[r²SCAN+rVV10 with HSE06 band edges] Mg3TeSe2 (space group Cc), interstitial Mg (remark: further charges may be stable): (2+/+) level relative to the valence band maximum = 2.70 eV, (2+/+) level's depth below the conduction band minimum = 0.54 eV, (+/0) level relative to the valence band maximum = 3.10 eV, donor ionization energy (+/0) = 0.14 eV
[DFT-HSE06] beta-Si3N4, Si-on-N antisite adjacent to a P dopant on a Si site (remark: P_Si–Si_N(-2) can rearrange into a lower defect; P_Si–Si_N can rearrange into a lower defect): total spin moment for q = -2 = 0 μ_B
[r²SCAN with HSE06 band edges] Ba2GeO4 (space group P2_1/c), F dopant on an O site, Wyckoff position 4e at (0.3, 0.51, 0.07): (+/-) level relative to the valence band maximum = 3.82 eV, (+/-) level's depth below the conduction band minimum = 2.01 eV
[DFT-HSE06] VCa2O3 (space group P-3m1), (10-12) face, top layer VCa2O3, then VCa2O3, from the bulk band edges: ionization potential = 2.40 eV
[r²SCAN with HSE06 band edges] Cd3O2S (space group Cc), Cd vacancy defect, site 4a: 0.06 0.23 0.51 (remark: further charges may be stable): (4+/3+) level relative to the valence band maximum = 0.93 eV, (4+/3+) level's depth below the conduction band minimum = 0.21 eV, (3+/2+) level relative to the valence band maximum = 1.02 eV, (3+/2+) level's depth below the conduction band minimum = 0.12 eV, (2+/+) level relative to the valence band maximum = 1.09 eV, (2+/+) level's depth below the conduction band minimum = 0.05 eV
[r²SCAN with HSE06 band edges] MgBa2C6O6N6 (space group R-3): p-type doping limit above the VBM = 1.83 eV, n-type doping limit below the CBM = 1.28 eV
[DFT-HSE06] alpha-Al2O3 (space group R-3c), Al vacancy defect adjacent to a Ca dopant on an Al site (remark: Ca_Al–v_Al(+3) can rearrange into a lower defect; the host may rearrange around Ca_Al–v_Al(+3); Ca_Al–v_Al can rearrange into a lower defect; v_Al(+3) can rearrange into a lower defect; the host may rearrange around v_Al(+3); v_Al can rearrange into a lower defect): pairing energy for Fermi level at the valence band maximum (positive = bound) = 0.62 eV
[DD-RSH-CAM] Ba3MgTa2O9 (space group P-3m1), O vacancy, site 6i at 0.17 0.83 0.68 (remark: further charges may be stable): (2+/+) level relative to the valence band maximum = 4.24 eV, (2+/+) level's depth below the conduction band minimum = 1.86 eV, (+/0) level relative to the valence band maximum = 5.01 eV, donor ionization energy (+/0) = 1.09 eV